Simulation summary

* TiCl4 adsorbed on hydroxylated anatase TiO2(001), with 4.7 terminal OH per nm², coverage 0.78 per nm², intact: r2SCAN+rVV10 (remark: the real surface's reconstruction is left out; a bond of the surface opens) deformation energy of the surface 3.16 eV, deformation energy of the adsorbate 2.14 eV, interaction energy of the deformed adsorbate and surface -6.81 eV, nonlocal dispersion term of the adsorption energy -0.55 eV, zero-point energy change on adsorption 0.03 eV, highest harmonic wavenumber of the adsorbate 780 cm-1
* atomic Cl adsorbed on Si(110), with one H on each top Si atom, coverage 0.80 per nm²: r2SCAN+rVV10 (remark: a bond of the surface opens) deformation energy of the surface 2.17 eV, interaction energy of the deformed adsorbate and surface -3.92 eV, nonlocal dispersion term of the adsorption energy -0.07 eV, zero-point energy change on adsorption 0.03 eV, highest harmonic wavenumber of the adsorbate 509 cm-1
* InMe3 adsorbed on hydroxylated rutile SnO2(110), with 4.7 terminal OH and 4.7 bridging OH per nm², non-dissociative adsorption, θ = 0.78 nm⁻²: r2SCAN+rVV10 (remark: at best metastable, as a reacted form is lower in r2SCAN+rVV10) deformation energy of the surface 0.15 eV, deformation energy of the adsorbate 0.08 eV, interaction energy of the deformed adsorbate and surface -1.12 eV, nonlocal dispersion term of the adsorption energy -0.35 eV
* atomic Cl adsorbed on hydroxylated monoclinic HfO2(-111), with 2.3 terminal OH and 2.3 bridging OH per nm², surface coverage 0.76 /nm²: r2SCAN+rVV10 deformation energy of the surface 0.47 eV, interaction energy of the deformed adsorbate and surface -1.86 eV, nonlocal dispersion term of the adsorption energy -0.16 eV, zero-point energy change on adsorption 0.03 eV, highest harmonic wavenumber of the adsorbate 257 cm-1
* Mn(EtCp)2 adsorbed on α-cristobalite SiO2(101) with 4.9 single silanols per nm², non-dissociative adsorption, θ = 0.61 nm⁻²: r2SCAN+rVV10 deformation energy of the surface 0.17 eV, deformation energy of the adsorbate 0.09 eV, interaction energy of the deformed adsorbate and surface -1.27 eV, nonlocal dispersion term of the adsorption energy -0.56 eV
* CF$_{3}$COOH on hydroxylated α-Al$_{2}$O$_{3}$(0001) with 15.3 bridging OH per nm², non-dissociative adsorption, θ = 0.73 nm⁻²: r2SCAN+rVV10 (remark: partly dissociated, with a bond stretched by over 18%) deformation energy of the surface 0.29 eV, deformation energy of the adsorbate 0.84 eV, interaction energy of the deformed adsorbate and surface -2.31 eV, nonlocal dispersion term of the adsorption energy -0.21 eV
* N2H4 adsorbed on bare MgO(100), coverage 0.71 per nm², intact: r2SCAN+rVV10 deformation energy of the surface 0.16 eV, deformation energy of the adsorbate 0.02 eV, interaction energy of the deformed adsorbate and surface -1.11 eV, nonlocal dispersion term of the adsorption energy -0.18 eV, zero-point energy change on adsorption 0.08 eV, highest harmonic wavenumber of the adsorbate 3523 cm-1
* MeCHO adsorbed on bare Cu2O(111), non-dissociative adsorption, θ = 0.81 nm⁻²: r2SCAN+rVV10 (remark: distant slab atoms move, so it may depend on the cell's size; the surface is metastable, as it has a lower form) deformation energy of the surface 0.34 eV, deformation energy of the adsorbate 0.06 eV, interaction energy of the deformed adsorbate and surface -1.59 eV, nonlocal dispersion term of the adsorption energy -0.18 eV
* 3-hexyne adsorbed on bare Mo(110), coverage 0.89 per nm², intact: r2SCAN+rVV10 deformation energy of the surface 0.12 eV, deformation energy of the adsorbate 3.26 eV, interaction energy of the deformed adsorbate and surface -7.90 eV, nonlocal dispersion term of the adsorption energy -0.64 eV
* CoCp(CO)2 adsorbed on fluorinated wurtzite ZnO(10-10), with 11.9 F per nm², coverage 0.75 per nm², intact: r2SCAN+rVV10 (remark: the surface is metastable, as it has a lower form; a bond of the surface opens) deformation energy of the surface 1.00 eV, deformation energy of the adsorbate 0.10 eV, interaction energy of the deformed adsorbate and surface -2.41 eV, nonlocal dispersion term of the adsorption energy -0.40 eV
* AlMe2Cl adsorbed on bare TiN(111), ending in Ti, non-dissociative adsorption, θ = 1.08 nm⁻²: r2SCAN+rVV10 (remark: the slab's magnetism is unchecked; the slab's magnetism is probably much exaggerated; at best metastable, as a reacted form is lower in r2SCAN+rVV10) deformation energy of the surface 0.15 eV, deformation energy of the adsorbate 3.07 eV, interaction energy of the deformed adsorbate and surface -6.11 eV, nonlocal dispersion term of the adsorption energy -0.52 eV
* InMe3 adsorbed on Si0.5Ge0.5(100)-(2×1), with one H on each dimer atom, non-dissociative adsorption, θ = 0.82 nm⁻²: r2SCAN+rVV10 (remark: one random arrangement of the alloy; at best metastable, as a reacted form is lower in r2SCAN+rVV10) deformation energy of the surface 0.02 eV, deformation energy of the adsorbate 0.01 eV, interaction energy of the deformed adsorbate and surface -0.57 eV, nonlocal dispersion term of the adsorption energy -0.32 eV